r2SCAN meta-GGA run on Gd7Pt2Te2 (Imm2) (remark: the magnetic order is undecided) finished: maximum on-site magnetic moment = 7.50 μ_B, saturation magnetisation μ_0M_s = 0.00 T, absolute DOS spin polarization at EF = 0.00 %, energetic preference for ferromagnetism over the lowest-lying alternative ordering = -2 meV per magnetic atom
r2SCAN+rVV10 run on BaC₄O₄ (#140) finished: shear modulus of elasticity = 20 GPa, elastic modulus (E) = 53 GPa
r2SCAN meta-GGA run on Ti₅Si₄ (100) (#92) finished: vacuum work function = 4.21 eV
r2SCAN meta-GGA run on HfSb (Cmcm) finished: average interband ε2 from 800 to 2500 nm = 24.4, average C_abs/V of a small sphere in water (λ = 700–1350 nm) = 4.2 μm² per μm³, average C_abs/V of a small sphere in water (λ = 400–700 nm) = 11.8 μm² per μm³
Boltzmann equation in r2SCAN run on Sr3Ta2O8 (C2/c) finished: Wigner coherence term as a fraction of the total lattice thermal conductivity at 300 K (r2SCAN, Boltzmann transport) = 10.12 %, lattice thermal conductivity anisotropy κ_max/κ_min at 300 K (r2SCAN) = 1.25, lattice thermal conductivity along the least conductive direction at 300 K (r2SCAN) = 3.58 W/m·K, average frequency-normalised phonon broadening at 300 K at the r2SCAN level = 2.5 %, BTE-calculated mean phonon thermal conductivity κph at 300 K using the r²SCAN functional = 3.99 W/m·K
r2SCAN meta-GGA run on chalcopyrite GaLiTe₂ (102) (#122) finished: surface energy per unit area = 0.35 J m-2
r2SCAN+DMFT at 600 K with a fixed double counting run on Co₉Si₄B₂ (#121) (remark: with mostly assumed scattering) finished: κel (DMFT, PM phase, T = 600 K) = 15.7 W/m·K
Boltzmann equation in r2SCAN, with Cr's mass set to 192.2 run on CrSc₃O₆ (#148), temperature: 300, mass of: Cr, mass: 192.2 (remark: without scattering by spins) finished: κl,avg (300 K, BTE, r2SCAN, mass of one element modified) = 14.60 W/m·K, maximum directional κL at 300 K from the r2SCAN phonon Boltzmann transport equation with one element's mass modified = 14.95 W/m·K, smallest principal component of the lattice thermal conductivity tensor at 300 K from the Boltzmann transport equation with r²SCAN and a modified mass for one element = 13.90 W/m·K, κ_lat anisotropy ratio (max/min) at 300 K from the r2SCAN phonon BTE with mass substitution on a single element = 1.08, orientationally averaged lattice thermal conductivity κl at 300 K with monoisotopic elements and mass substitution on one species (Peierls–Boltzmann equation, r2SCAN) = 14.72 W/m·K, BTE-calculated LTC along the a axis at 300 K using r2SCAN with one element assigned a different mass = 14.95 W/m·K